BeMg2O3 (Imm2) / PET-OMat-S (machine-learned potential) / cell volume per atom: 10 Å³ per atom
CdZn3O4 (P-4m2) / MACE-MPA-0 (machine-learned potential) / lowest ω_opt(Γ) (< 0 if imaginary): 66.22 1/cm
AuHg2BSe4 (I-4) / DFT (r2SCAN) / lowest ω_opt(Γ) (< 0 if imaginary): -25.32 1/cm
MgAgVO4 (I-4) / hybrid DFT (HSE06) / computed band gap Eg: 3.9 eV